Calculated properties

intermetallic CaCu5 [P6/mmm, no. 191], element: Ca by r²SCAN, harmonic -> root-mean-square displacement of Ca along one axis at 298 K by r2SCAN 0.101 Å
lithium calcium aluminum nitride LiCaAl3N4 [I41/a, no. 88], element: Ca by r²SCAN, harmonic -> root-mean-square displacement of Ca along one axis at 298 K by r2SCAN 0.114 Å